First-principles data

* WSe2/MoSe2/WSe2 trilayer with a 3R-type lower interface and a 2H-type upper interface (AbA BcB CbC), stacking sequence read from the bottom up, capital letters denote anions, lattice-matched by strain: r²SCAN+rVV10 (remark: not checked against measurements) CBM weight on layer 2 from the bottom 100 %, CBM weight on layer 3 from the bottom 0.00 %
* a stack of α-In2Se3 (fourfold side down), α-In2Se3 (fourfold side up) and α-In2Se3 (fourfold side down) (bottom to top) in AbBcA CaBbC AbBcA stacking, sites lettered from the bottom, anions in capitals: rev-vdW-DF2 with spin-orbit coupling (remark: not checked against measurements) CBM weight on layer 2 from the bottom 42 %, CBM weight on layer 3 from the bottom 40 %
* trilayer MoS2/MoS2/WS2 (AbA/CaC/AbA, bottom layer first), stacking sequence read from the bottom up, capital letters denote anions, lattice-matched by strain: r²SCAN+rVV10 (remark: not checked against measurements) CBM weight on layer 2 from the bottom 100 %, CBM weight on layer 3 from the bottom 0.00 %
* stack of α-In2Se3-type Ga2Se3 (fourfold side down), α-In2Se3-type Ga2Se3 (fourfold side down) and α-In2Se3-type Ga2Se3 (fourfold side up) (bottom to top) in AbBcA BaAcB AcBbA stacking, bottom-up stacking notation, uppercase anions: rev-vdW-DF2 with spin-orbit coupling (remark: not checked against measurements; rough, as the gap is nearly or fully closed) CBM weight on layer 2 from the bottom 12 %, CBM weight on layer 3 from the bottom 3 %
* 3-layer stack of MoSi2N4 in AbBcBbA BaAcAaB AbBcBbA stacking, bottom-up stacking notation, uppercase anions: rev-vdW-DF2 with spin-orbit coupling (remark: not checked against measurements) CBM weight on layer 2 from the bottom 33 %, CBM weight on layer 3 from the bottom 33 %